{"formula": "C-doped GaAs (10^18.5 cm⁻³) grown at 1000 °C with an anion share of 0", "xc": "Our DFT code (r2SCAN)", "log10 of the holes per cm³": 18.53, "acceptor level [eV]": 0.0202, "log10 of the compensating charge per cm³": 13.07, "supersaturation [eV]": 0.581}
{"formula": "GaP with 10^18.5 zinc dopant atoms per cubic centimetre, synthesized at 480 °C with the anion share set to 0.8", "xc": "VASP (PBEsol)", "log10 of the holes per cm³": 18.40, "log10 of the compensating charge per cm³": 12.64, "log10 of the solubility per cm³": 18.94, "supersaturation [eV]": -0.138}
{"formula": "doped diamond (C) sample (dopant B, dopant density 10^20.1/cm³, growth temp. 1700 °C)", "xc": "Our DFT code (r2SCAN)", "log10 of the holes per cm³": 20.10, "supersaturation [eV]": -0.148}
{"formula": "WS2, doped with 10^20.6 cm⁻³ Nb, grown at 1000 °C with anion share 0.75", "xc": "VASP (PBEsol)", "log10 of the holes per cm³": 20.60, "log10 of the solubility per cm³": 20.84, "supersaturation [eV]": -0.181}